At the PBEsol on HSE06 geometries level, a defect pair of an Ag substitutional and a H interstitial ($\mathrm{Ag_{Si}}$–$\mathrm{H_{i}}$) in diamond cubic Si (Fd$\bar{3}$m) (charge +1, spin 1/2, about C1 symmetry, nucleus: Ag with 1 H at 1.77 Å and 4 Si at 2.40 to 2.77 Å, part of the defect, 2.52 Å from the atom with the most spin) (remark: transition-metal guests' couplings missed their lab check) shows an isotropic ¹⁰⁷Ag hf constant of 4.01 MHz and a ¹⁰⁷Ag dipolar hyperfine coupling T (A$_{∥}$ = a$_{iso}$ + 2T) of -12.7 MHz.
According to PBEsol on HSE06 geometries, an Ag dopant on a Zn site (AgZn) in wurtzite ZnO (charge +1, spin 1, about Cs symmetry, nucleus: Ag with 4 O at 2.08 to 2.13 Å, part of the defect and with the most spin) (remark: transition-metal guests' couplings missed their lab check; the orbital term is left out, and may be large) has an isotropic ¹⁰⁷Ag hf constant of 27.9 MHz and a ¹⁰⁷Ag dipolar hyperfine coupling T (A$_{∥}$ = a$_{iso}$ + 2T) of -2.95 MHz.